Calculated properties

C2H2* dissociation to CHC* + H* on the Al3Sc(111) surface exposing both Al and Sc; rev-vdW-DF2 (remark: this method missed its lab check); activation barrier from the adsorbed reactant: 1.45 eV; energy of the transition state relative to the gas-phase reactant: -0.90 eV
solid Pt(C9H5F5NO)2 (C9H5F5NO has SMILES [O-]C(=Cc1ccccn1)C(F)(F)C(F)(F)F), molecular crystal, space group P21/c, Z = 2 in the primitive cell, hypothetical structure based on the Pd analogue; r²SCAN-D4//rev-vdW-DF2 (remark: the same calculation in rev-vdW-DF2 missed its lab check on differences between like compounds); static sublimation energy (no vibrations): 152.9 kJ/mol; sublimation enthalpy at 298 K (estimated as the static energy minus 2RT): 148.0 kJ/mol; D4 dispersion part of the static sublimation energy: 97.3 kJ/mol
Si(001)-(2×1)-H surface, reaction H* + H* → H2(g) (recombinative desorption) at the two atoms of one dimer (Ge-H and Ge-H), surface cell area 2.36 nm²; r²SCAN+rVV10 (remark: not checked against measurements); reaction energy (to the separated products): 1.54 eV; reaction energy (to the adsorbed products, before desorption): 1.48 eV; desorption energy of the gaseous product: 0.06 eV
surface reaction CHCHCH_ads → C2H2_ads + CH_ads on TaSi2(10-12), Si termination; rev-vdW-DF2 (remark: this method missed its lab check; the surface itself rearranges); activation barrier from the adsorbed reactant: 0.89 eV